DFT results

formula	case	method	remark	impurity segregation energy from substitutional solution in bulk molybdenum, energetically most favourable site (negative if bound) [eV]
magnesium solute at the Σ3[1-10](111) symmetrical tilt grain boundary in body-centered cubic molybdenum	0.69 nm² per solute atom	r2SCAN meta-GGA	this method missed its lab check	-0.64